{"formula": "symmetric Σ9 (221)[1-10] tilt boundary with Al-for-Ru substitution in RuAl (CsCl prototype)", "case": "1.25 solute atoms per nm²", "xc": "r²SCAN", "remark": "not checked against measurements", "lowest segregation energy relative to the same kind of site in bulk RuAl (negative if bound) [eV]": -0.70}